Simulation summary

According to r²SCAN, the (100) surface of Cu2Sb-type MnAlGe in P4/nmm (5.8 Å film) has a net magnetic moment μ of 1.05 μB per atom.

At the MACE-MPA-0 (machine-learned potential) level, LaLuB8 in Pmc21, orthorhombic shows a bulk modulus B0 of 185 GPa.

At the LDA level, an isolated sheet of diantimony triselenide in Pnma, orthorhombic (number of layers: 1) shows a harmonic average of the effective mass of holes over crystal directions of 0.860 m_e.

At the PET-OMAD-S (machine-learned potential) level, a neutral native phosphorus interstitial in Al2In3P4As in Cm, monoclinic (supercell size: 30 atoms, reference: pure elements) shows a ΔEf of 2.54 eV.

At the PBE+D3 level, ordered BeSe0.25S0.75 in P-43m, cubic (remark: doubtful: it includes the strain energy of another functional's geometry) shows an energy of mixing ΔE_mix (reference states: BeSe and BeS, both in space group F-43m) of -46.68 meV per atom.

According to LDA, a (100)-oriented surface of PdPtGeSi in Pmn21, orthorhombic (7.2 Å slab) has a WF of 4.95 eV.

According to PET-MAD-S 1.6+D3(BJ) (machine-learned potential), ReMo2NbS8 in Pm, monoclinic has a cell volume per atom of 18.0 Å^3/atom.

According to SevenNet-l3i5 (machine-learned potential), a neutral germanium vacancy in GeSi2C2Sn in P3m1, trigonal (supercell size: 24 atoms, reference: pure elements) has a ΔEf of -0.13 eV.